NdCu3Fe4O12 (Im-3), double counting: fixed, kelvin: 600 by PBEsol+DMFT at 600 K with a fixed double counting, paramagnetic (remark: 4f levels left out; 4f moments left out) -> E_g (DMFT, paramagnetic) 0.0 eV, largest long-time local moment (z component, paramagnetic DMFT) 3.35 Bohr magnetons, largest DMFT instantaneous on-site magnetic moment (z component) 3.55 Bohr magnetons
Bi3GeS6(001) slab (Cmc21, No. 36) by r2SCAN+rVV10 -> specific surface energy 0.26 J/m^2
ScNi4P3 (P4/mmm) by r2SCAN meta-GGA -> hyperbolic bandwidth 0.00 eV, chroma C* 3, lightness index L* 73, CIELAB a* -2, b* color value (+ yellow, − blue) -2, minimum plasma energy over polarizations 4.75 eV
AlCu2GaSe4 (I-4, No. 82) by r2SCAN+rVV10 -> net spin moment 0.00 μ_B/atom